Simulation summary

## amorphous In-Ga-Zn oxide (In:Ga:Zn = 2:1:3), O atom (bonded to 1 Ga and 2 Zn; to 1 In, 1 Ga and 2 Zn without the defect; 3.07 Å from the defect) at two interstitial H from a split H2 (charge 0; as one H on metal and a hydroxyl; the metals nearest to either H are Zn at 1.7 Å, Zn at 1.8 Å, Zn at 2.2 Å, In at 2.6 Å and In at 2.8 Å)
LAK on r²SCAN geometries results
remark: such values missed their lab check; a learned potential made the glass
¹⁷O QCC (C_Q): 1.86 MHz

## amorphous oxide with a metal composition of In:Ga:Zn = 1:4:1, O atom (bonded to 1 In and 3 Ga; 3.17 Å from the defect) at an O vacancy (charge +2; the missing O was bonded to 1 In, 1 Ga and 1 Zn; nearest metals Zn at 2.2 Å, In at 2.4 Å, Ga at 2.7 Å, Ga at 3.2 Å and Ga at 3.8 Å)
r²SCAN results
remark: such values missed their lab check; a learned potential made the glass; the sign means little, as η is near 1
¹⁷O QCC (C_Q): 2.26 MHz
η (EFG): 0.90

## low-density a-InGaZnO4 (ρ = 4.75 g/cm³), O atom (bonded to 1 In and 2 Zn; 2.84 Å from the defect) at interstitial H (charge +1; as a hydroxyl; nearest metals Ga at 2.4 Å, Zn at 2.6 Å, In at 2.7 Å, Ga at 3.2 Å and Zn at 3.3 Å)
r²SCAN results
remark: such values missed their lab check; a learned potential made the glass; includes a lasting rearrangement of the glass
¹⁷O QCC (C_Q): 4.13 MHz
η (EFG): 0.69

## amorphous gallium zinc oxide with an atomic Ga:Zn ratio of 1:1, O atom (bonded to 2 Ga and 1 Zn; 3.81 Å from the defect) at an O vacancy holding two H (charge +2; as one H on metal and a hydroxyl; the missing O was bonded to 1 Ga and 2 Zn; nearest metals Ga at 1.7 Å, Zn at 2.1 Å, Zn at 2.1 Å, Zn at 2.9 Å and Zn at 3.8 Å)
r²SCAN results
remark: such values missed their lab check; a learned potential made the glass
¹⁷O QCC (C_Q): 5.04 MHz
η (EFG): 0.65

## amorphous Ga2O3 (a-Ga2O3), O atom (bonded to 3 Ga; 3.45 Å from the defect) (the lower in coupling of 2 such) at an O vacancy with one H 2.4 Å away (charge -1; as H on metal; the missing O was bonded to 4 Ga; the metals nearest to the vacant site are Ga at 1.2 Å, Ga at 1.5 Å, Ga at 3.2 Å, Ga at 3.4 Å and Ga at 3.4 Å)
r²SCAN results
remark: such values missed their lab check; a learned potential made the glass; metals trap two of the electrons
¹⁷O QCC (C_Q): 4.27 MHz
η (EFG): 0.62

## amorphous oxide with a metal composition of In:Ga:Zn = 5:1:6, O atom (bonded to 1 In and 2 Zn; 2.85 Å from the defect) at an O vacancy holding one H (charge +1; as H on metal; the missing O was bonded to 3 In and 1 Ga; nearest metals Ga at 1.7 Å, In at 2.4 Å, In at 2.4 Å, In at 2.8 Å and Zn at 3.5 Å)
HSE06 on r²SCAN geometries results
remark: such values missed their lab check; a learned potential made the glass
¹⁷O QCC (C_Q): 4.59 MHz

## amorphous oxide with a metal composition of In:Ga:Zn = 1:3:2, O atom (bonded to 1 In, 1 Ga and 1 Zn at 1.82 to 2.08 Å), melt-quench model no. 8, without defects
LAK on r²SCAN geometries results
remark: such values missed their lab check; a learned potential made the glass
¹⁷O QCC (C_Q): 4.01 MHz

## amorphous Ga-Zn oxide (Ga:Zn = 1:2), O atom (bonded to 3 Zn; 3.68 Å from the defect) at interstitial H (charge +1; as a hydroxyl; nearest metals Zn at 2.3 Å, Zn at 2.4 Å, Ga at 2.5 Å, Zn at 2.8 Å and Zn at 3.0 Å)
HSE06 on r²SCAN geometries results
remark: such values missed their lab check; a learned potential made the glass
¹⁷O QCC (C_Q): 5.18 MHz

## amorphous indium gallium oxide with an atomic In:Ga ratio of 1:2, O atom (bonded to 2 In and 2 Ga at 1.92 to 2.29 Å), melt-quench model no. 7, without defects
r²SCAN with semicore states results
remark: such values missed their lab check; a learned potential made the glass
¹⁷O QCC (C_Q): 1.45 MHz

## amorphous indium gallium oxide with an atomic In:Ga ratio of 1:5, O atom (bonded to 1 In and 2 Ga at 1.83 to 2.16 Å), melt-quench model no. 8, without defects
r²SCAN with semicore states results
remark: such values missed their lab check; a learned potential made the glass
¹⁷O QCC (C_Q): 5.85 MHz

## amorphous indium zinc oxide with an atomic In:Zn ratio of 1:5, O atom (bonded to 1 In and 3 Zn; 2.91 Å from the defect) at interstitial H (charge +1; as a hydroxyl; nearest metals Zn at 2.4 Å, Zn at 2.5 Å, Zn at 2.5 Å, Zn at 2.6 Å and In at 2.7 Å)
r²SCAN results
remark: such values missed their lab check; a learned potential made the glass
¹⁷O QCC (C_Q): -1.84 MHz
η (EFG): 0.80

## amorphous In-Zn oxide (In:Zn = 2:1), O atom (bonded to 2 In and 2 Zn; 3.99 Å from the defect) at an O vacancy with one H 3.3 Å away (charge -1; as H on metal; the missing O was bonded to 3 In and 1 Zn; the metals nearest to the vacant site are In at 1.8 Å, In at 1.9 Å, In at 2.0 Å, In at 3.4 Å and In at 3.5 Å)
HSE06 on r²SCAN geometries results
remark: such values missed their lab check; a learned potential made the glass; metals trap two of the electrons, and in HSE06 such forms are almost never as stable as charge +1
¹⁷O QCC (C_Q): 2.26 MHz

## amorphous indium gallium oxide with an atomic In:Ga ratio of 2:1, O atom (bonded to 3 In and 1 Ga; 3.58 Å from the defect) at an O vacancy (charge +2; the missing O was bonded to 3 In and 1 Ga; nearest metals In at 2.3 Å, Ga at 2.4 Å, In at 2.5 Å, In at 3.2 Å and Ga at 3.5 Å)
r²SCAN results
remark: such values missed their lab check; a learned potential made the glass
¹⁷O QCC (C_Q): 2.68 MHz
η (EFG): 0.84

## amorphous indium zinc oxide with an atomic In:Zn ratio of 5:1, O atom (bonded to 2 In and 1 Zn at 1.92 to 2.09 Å), melt-quench model no. 6, without defects
LAK on r²SCAN geometries results
remark: such values missed their lab check; a learned potential made the glass
¹⁷O QCC (C_Q): 4.20 MHz

## amorphous indium zinc oxide with an atomic In:Zn ratio of 1:1, O atom (bonded to 1 In and 3 Zn; 3.59 Å from the defect) at interstitial H (charge +1; as a hydroxyl; nearest metals Zn at 2.5 Å, Zn at 2.5 Å, In at 2.7 Å, In at 3.0 Å and In at 3.0 Å)
HSE06 on r²SCAN geometries results
remark: such values missed their lab check; a learned potential made the glass
¹⁷O QCC (C_Q): 2.36 MHz

## amorphous oxide with a metal composition of In:Ga:Zn = 3:1:1, O atom (bonded to 2 In and 1 Ga; 3.39 Å from the defect) at an O vacancy holding two H (charge 0; as two H on metals; the missing O was bonded to 4 In; nearest metals In at 2.1 Å, In at 2.2 Å, In at 2.4 Å, In at 2.6 Å and In at 3.8 Å)
LAK on r²SCAN geometries results
remark: such values missed their lab check; a learned potential made the glass; the structure isn't a minimum in HSE06
¹⁷O QCC (C_Q): 4.82 MHz

## amorphous gallium zinc oxide with an atomic Ga:Zn ratio of 2:1, O atom (bonded to 3 Ga; 3.18 Å from the defect) at an O vacancy (charge 0; the missing O was bonded to 2 Ga and 1 Zn; nearest metals Ga at 1.5 Å, Ga at 1.5 Å, Zn at 2.3 Å, Ga at 2.9 Å and Ga at 3.3 Å)
LAK on r²SCAN geometries results
remark: such values missed their lab check; a learned potential made the glass
¹⁷O QCC (C_Q): 4.63 MHz

## amorphous In-Ga-Zn oxide (In:Ga:Zn = 1:2:1), O atom (bonded to 2 In, 1 Ga and 1 Zn; to 2 In and 1 Ga without the defect; 3.69 Å from the defect) at an O vacancy holding one H (charge +1; as H on metal; the missing O was bonded to 2 Ga and 1 Zn; nearest metals Ga at 1.7 Å, Zn at 2.2 Å, Ga at 2.9 Å, Ga at 3.0 Å and Zn at 3.3 Å)
HSE06 on r²SCAN geometries results
remark: such values missed their lab check; a learned potential made the glass; includes a lasting rearrangement of the glass
¹⁷O QCC (C_Q): 2.75 MHz

## amorphous indium gallium oxide with an atomic In:Ga ratio of 1:1, O atom (bonded to 3 In and 1 Ga; 3.52 Å from the defect) at interstitial H (charge -1; as H on metal; nearest metals Ga at 1.5 Å, In at 2.0 Å, In at 2.8 Å, Ga at 3.1 Å and In at 3.5 Å)
HSE06 on r²SCAN geometries results
remark: such values missed their lab check; a learned potential made the glass; usually not the lowest form at this charge; the sign means little, as η is near 1
¹⁷O QCC (C_Q): 2.49 MHz

## amorphous In-Ga-Zn oxide (In:Ga:Zn = 1:1:2), O atom (bonded to 2 Ga and 2 Zn; 3.76 Å from the defect) at an O vacancy with one H 4.8 Å away (charge -1; as H on metal; the missing O was bonded to 1 In and 2 Zn; the metals nearest to the vacant site are In at 1.4 Å, Zn at 2.0 Å, Zn at 2.5 Å, Zn at 3.1 Å and Zn at 3.3 Å)
HSE06 on r²SCAN geometries results
remark: such values missed their lab check; a learned potential made the glass; metals trap two of the electrons, and in HSE06 such forms are almost never as stable as charge +1
¹⁷O QCC (C_Q): 3.29 MHz

## amorphous oxide with a metal composition of In:Ga:Zn = 3:2:1, O atom (bonded to 2 In and 2 Ga; 2.61 Å from the defect) at an O vacancy (charge 0; the missing O was bonded to 2 In, 1 Ga and 1 Zn; nearest metals In at 1.7 Å, Ga at 1.8 Å, Zn at 2.2 Å, In at 2.4 Å and In at 3.4 Å)
HSE06 on r²SCAN geometries results
remark: such values missed their lab check; a learned potential made the glass
¹⁷O QCC (C_Q): -2.09 MHz

## amorphous oxide with a metal composition of In:Ga:Zn = 2:1:2, O atom (bonded to 2 In and 1 Zn at 1.98 to 2.14 Å), melt-quench model no. 6, without defects
LAK on r²SCAN geometries results
remark: such values missed their lab check; a learned potential made the glass
¹⁷O QCC (C_Q): 4.44 MHz

## amorphous gallium zinc oxide with an atomic Ga:Zn ratio of 1:5, O atom (bonded to 1 Ga and 3 Zn; 2.84 Å from the defect) at interstitial H (charge -1; as a hydroxyl; nearest metals Zn at 2.3 Å, Zn at 2.4 Å, Zn at 2.5 Å, Ga at 2.5 Å and Zn at 2.7 Å)
HSE06 on r²SCAN geometries results
remark: such values missed their lab check; a learned potential made the glass; metals trap two of the electrons, and in HSE06 such forms are almost never as stable as charge +1; includes a lasting rearrangement of the glass
¹⁷O QCC (C_Q): -2.76 MHz

## amorphous indium zinc oxide with an atomic In:Zn ratio of 1:2, O atom (bonded to 1 In and 3 Zn; 2.68 Å from the defect) at an O vacancy with one H 2.5 Å away (charge -1; as H on metal; the missing O was bonded to 1 In and 3 Zn; the metals nearest to the vacant site are In at 1.6 Å, Zn at 1.8 Å, Zn at 1.8 Å, Zn at 2.1 Å and In at 3.4 Å)
r²SCAN results
remark: such values missed their lab check; a learned potential made the glass; it may ionize in a larger cell; metals trap two of the electrons, and in HSE06 such forms are almost never as stable as charge +1
¹⁷O QCC (C_Q): -3.30 MHz
η (EFG): 0.71